crystal; symmetry; case; functional; ΔH_f (E_F = E_VBM + E_g/2) [eV]
tetragonal Be2TeSe; No. 122; native beryllium interstitial (Be_i), in the growth that favours it most; r²SCAN with HSE06 band edges; 3.37